Sn2GeTe3 [P-3m1], +2% biaxial strain in the (0001) plane | PBEsol | out-of-plane strain ε⊥ for the (0001) orientation -2.397 %
hexagonal ordered W₀.₇₅Mo₀.₂₅S₂ [P6̄m2], +2.25% equibiaxial strain in (0001) | PBE+D3(BJ) | out-of-plane strain ε⊥ for the (0001) orientation -0.720 %
θ-TaN [P-6m2], -2% biaxial strain in the (0001) plane | PBEsol | out-of-plane strain ε⊥ for the (0001) orientation 0.802 %
rhombohedral Zn₇S₄Se₃ [R3m], +1.2% equibiaxial strain in (0001) | PBEsol | out-of-plane strain ε⊥ for the (0001) orientation -0.738 %
Ba3Si6N4O9 [P3], -3% biaxial strain in the (0001) plane | PBEsol | out-of-plane strain ε⊥ for the (0001) orientation 2.949 %
MgAl2SnO6 [P-3m1], -2% biaxial strain in the (0001) plane | PBE+D3(BJ) | out-of-plane strain ε⊥ for the (0001) orientation 2.604 %
SmSI-type HfNCl, +1% equibiaxial strain in (0001) | PBE+D3(BJ) | out-of-plane strain ε⊥ for the (0001) orientation -0.735 %
GaScAl2O6 [R3], -2% biaxial strain in the (0001) plane | PBEsol | out-of-plane strain ε⊥ for the (0001) orientation 1.464 %
ScIn3N4 [P3m1], +1.6% biaxial strain in the (0001) plane | PBEsol | out-of-plane strain ε⊥ for the (0001) orientation -1.719 %
LiAlPI [P63mc], -2% biaxial strain in the (0001) plane | PBEsol | out-of-plane strain ε⊥ for the (0001) orientation 0.716 %
rhombohedral NiCoO₂ [R3̄m], +1.5% equibiaxial strain in (0001) | PBEsol | out-of-plane strain ε⊥ for the (0001) orientation -0.845 %
hexagonal Mo₃VS₈ [P6̄m2], -4.5% equibiaxial strain in (0001) | PBE+D3(BJ) | out-of-plane strain ε⊥ for the (0001) orientation 1.745 %
Li8VO6 [R-3], -2% biaxial strain in the (0001) plane | PBE | out-of-plane strain ε⊥ for the (0001) orientation 1.340 %
rhombohedral ordered RuGe₀.₇₅Si₀.₂₅ [R3], -1% equibiaxial strain in (0001) | r2SCAN | out-of-plane strain ε⊥ for the (0001) orientation 0.600 %
trigonal Cd₃Be₃SSe₅ [P3m1], -4.5% equibiaxial strain in (0001) | PBE | out-of-plane strain ε⊥ for the (0001) orientation 2.360 %
rhombohedral ordered AlAs₀.₅Sb₀.₅ [R3m], +1.5% equibiaxial strain in (0001) | LDA | out-of-plane strain ε⊥ for the (0001) orientation -0.812 %
rhombohedral ordered Sn₀.₂Ge₀.₁Si₀.₇ [R3m], -3% equibiaxial strain in (0001) | r2SCAN | out-of-plane strain ε⊥ for the (0001) orientation 1.432 %
RuIrCo [P3m1], -2.25% biaxial strain in the (0001) plane | PBEsol | out-of-plane strain ε⊥ for the (0001) orientation 1.053 %
27R-SiC [R3m], +2% biaxial strain in the (0001) plane | r2SCAN | out-of-plane strain ε⊥ for the (0001) orientation -0.326 %
akimotoite (MgSiO₃), -1.5% equibiaxial strain in (0001) | PBEsol | out-of-plane strain ε⊥ for the (0001) orientation 0.701 %
rhombohedral PbSnI₄ [R3̄m], +0.5% equibiaxial strain in (0001) | rev-vdW-DF2 | out-of-plane strain ε⊥ for the (0001) orientation -0.460 %
rhombohedral ordered PbSe₀.₅Te₀.₅ [R3̄m], +1% equibiaxial strain in (0001) | PBE | out-of-plane strain ε⊥ for the (0001) orientation -1.012 %
trigonal ordered Cd₀.₇₅Zn₀.₂₅S [P3m1], -1.2% equibiaxial strain in (0001) | LDA | out-of-plane strain ε⊥ for the (0001) orientation 1.010 %
CuGa2SiN4 [P-6m2], +0.75% biaxial strain in the (0001) plane | PBEsol | out-of-plane strain ε⊥ for the (0001) orientation -0.540 %